Simulation summary

diamond-cubic Ge (Fd-3m), As on Ge's site next to a vacancy of Ge, at the measured lattice, charge 0, spin 1/2, about Cs symmetry, nucleus: Ge with 4 Ge at 2.44 to 2.48 Å, 2.48 Å from the atom with the most spin, mean of 2 alike; HSE06 (remark: probably depends on the cell's size; sensitive to the k-mesh; rough, as it's sensitive to the k-mesh; the isotropic part lacks core polarization); isotropic ⁷³Ge hyperfine coupling a -6.43 MHz; axial ⁷³Ge hyperfine coupling b (A∥ = a + 2b) -2.45 MHz